DFT results

PbGe2SiO8 (Cmmm); MACE-MPA-0+D3(BJ) (machine-learned potential); isotropic shear modulus μ (Hill approximation): 114.0 GPa; VRH-averaged elastic modulus E: 287.8 GPa; ν_H: 0.262; longitudinal wave velocity of the polycrystalline aggregate: 7.158 km/s; isotropic aggregate V_S: 4.067 km/s; Debye temperature derived from elastic moduli: 620.5 K
L12 AuAg3; PET-OMAD-S (machine-learned potential); isotropic shear modulus μ (Hill approximation): 41.59 GPa; VRH-averaged elastic modulus E: 112.1 GPa; second-order elastic constant C11: 161.5 GPa; second-order elastic constant C12: 103.4 GPa; second-order elastic constant C44: 52.93 GPa; ν_H: 0.348
ordered MgS0.25Te0.75 (P-4m2); PET-MAD-S 1.6 (machine-learned potential); isotropic shear modulus μ (Hill approximation): 14.20 GPa; VRH-averaged elastic modulus E: 38.02 GPa; second-order elastic constant C11: 62.67 GPa; second-order elastic constant C12: 21.70 GPa; second-order elastic constant C13: 33.83 GPa; second-order elastic constant C33: 49.70 GPa
LaZn3C2 (P6/mmm); PET-OMat-S (machine-learned potential); isotropic shear modulus μ (Hill approximation): 45.00 GPa; VRH-averaged elastic modulus E: 118.7 GPa; second-order elastic constant C11: 174.5 GPa; second-order elastic constant C12: 90.19 GPa; second-order elastic constant C13: 56.11 GPa; second-order elastic constant C33: 231.2 GPa
HfSSe (P3m1); PBE+D3(BJ); isotropic shear modulus μ (Hill approximation): 27.57 GPa; VRH-averaged elastic modulus E: 66.67 GPa; second-order elastic constant C11: 132.4 GPa; second-order elastic constant C12: 25.62 GPa; second-order elastic constant C13: 8.66 GPa
MgCd2SeTe2 (Cm); MACE-MPA-0+D3(BJ) (machine-learned potential); isotropic shear modulus μ (Hill approximation): 12.37 GPa; VRH-averaged elastic modulus E: 33.77 GPa; ν_H: 0.364; longitudinal wave velocity of the polycrystalline aggregate: 3.396 km/s; isotropic aggregate V_S: 1.568 km/s; Debye temperature derived from elastic moduli: 165.5 K
zirconium silicate (F-43m); DFT (r2SCAN); isotropic shear modulus μ (Hill approximation): 20.93 GPa; VRH-averaged elastic modulus E: 59.05 GPa; second-order elastic constant C11: 128.9 GPa; second-order elastic constant C12: 101.2 GPa; second-order elastic constant C44: 27.62 GPa [observed: ZrSiO4 (zircon, I41/amd): shear modulus = 108.92 GPa (single crystal, 298 K, Hill average from single-crystal elastic constants, ultrasonic pulse), Young's modulus = 165 GPa (ceramic, 298 K)]
Sr2RuPbO6 (P4/mmm); MACE-MPA-0 (machine-learned potential); isotropic shear modulus μ (Hill approximation): 59.89 GPa; VRH-averaged elastic modulus E: 154.2 GPa; second-order elastic constant C11: 227.9 GPa; second-order elastic constant C12: 70.38 GPa; second-order elastic constant C13: 69.68 GPa; second-order elastic constant C33: 210.3 GPa
LuPdZnAl (F-43m); MACE-MPA-0 (machine-learned potential); isotropic shear modulus μ (Hill approximation): 13.78 GPa; VRH-averaged elastic modulus E: 39.59 GPa; second-order elastic constant C11: 120.4 GPa; second-order elastic constant C12: 94.95 GPa; second-order elastic constant C44: 14.55 GPa; ν_H: 0.436
Sc2GaAlS5O (Cm); DFT-PBEsol; isotropic shear modulus μ (Hill approximation): 36.67 GPa; VRH-averaged elastic modulus E: 95.98 GPa; ν_H: 0.309; longitudinal wave velocity of the polycrystalline aggregate: 6.336 km/s; isotropic aggregate V_S: 3.333 km/s
Th2Pd (I4/mcm); MACE-MPA-0 (machine-learned potential); isotropic shear modulus μ (Hill approximation): 25.83 GPa; VRH-averaged elastic modulus E: 70.05 GPa; second-order elastic constant C11: 114.3 GPa; second-order elastic constant C12: 76.80 GPa; second-order elastic constant C13: 59.49 GPa; second-order elastic constant C33: 111.8 GPa
MgCuZn2O4 (P-42m); SevenNet-0 (machine-learned potential); isotropic shear modulus μ (Hill approximation): 27.47 GPa; VRH-averaged elastic modulus E: 76.89 GPa; second-order elastic constant C11: 138.6 GPa; second-order elastic constant C12: 118.9 GPa; second-order elastic constant C13: 120.7 GPa; second-order elastic constant C33: 150.9 GPa